compound; case; functional; remark; result
α-cristobalite SiO2(101) at a hydroxyl coverage of 4.9 nm⁻² (one OH per silanol Si); "reaction O-Y(MeCp)2* + H2O → O-Y(MeCp)(OH)* + MeCpH (co-reactant's ligand exchange; following O-H* + Y(MeCp)3 → O-Y(MeCp)2* + MeCpH; the grafted Y is bonded to one O and one OH of the surface), simulation cell of area 1.63 nm²"; r2SCAN+rVV10; this method missed its lab check on barriers; "activation barrier (from the adsorbed state) 0.87 eV; transition-state energy (relative to the separated reactants) -0.15 eV; reverse barrier (from the adsorbed products) 0.33 eV"
Ge(100)-2×1 with the dangling bond of every dimer atom saturated by one Br; "etch step (*Ge)2GeBr2 + HBr(g) → (*Ge)GeBr3 + *GeH (HBr breaking the Ge-Ge back bond; once the site has reacted with 1 HBr), in-plane cell area of 1.28 nm²"; rev-vdW-DF2//r2SCAN+rVV10; "r2SCAN+rVV10 missed its lab check on barriers; a higher saddle may lie on the way; includes the strain of a crowded layer"; "activation barrier (from the adsorbed state) 1.33 eV; transition-state energy (relative to the separated reactants) 1.10 eV; reverse barrier 1.22 eV; overall barrier (largest rise from any state to a later one) 1.33 eV"
Si(111):H with one H per top Si; "etch step Cl2(g) → Cl (on a further Si) + Cl (on a further Si), with the surface's Si-Si and Si-Si parted, and Si-H formed (the first reaction of Cl2 near the Si-Si back bond of (*Si)SiCl3; once the site has reacted with 2 HCl), cell area 1.15 nm²"; r2SCAN+rVV10; "this method missed its lab check on barriers; another bond may react more easily"; "activation barrier (from the adsorbed state) 0.74 eV; transition-state energy (relative to the separated reactants) 0.49 eV; reverse barrier 1.33 eV; overall barrier (largest rise from any state to a later one) 0.74 eV"
amorphous Si3N4 substrate covered with NH2 at 4.3 per nm² and NH at 4.3 per nm²; etch step (*N)2(*NH)Si(NH2) + HF(g) → (*N)2(*NH)SiF + NH3(g) (HF replacing NH2), at the Si atom initially coordinated to four N atoms at 1.71, 1.71, 1.81 and 1.85 Å, breaking the 1.71 Å bond, 1.16 nm² supercell; HSE06-D3(BJ)//r2SCAN+rVV10; "r2SCAN+rVV10 missed its lab check on barriers; a proton is already shared or passed in the adsorbed state; its edge-sharing tetrahedra may be unusually reactive; one patch of a glass that a learned potential made; one site of one small amorphous model; other bonds change too; the surface is metastable, as it has a lower form"; activation barrier (from the adsorbed state) 1.08 eV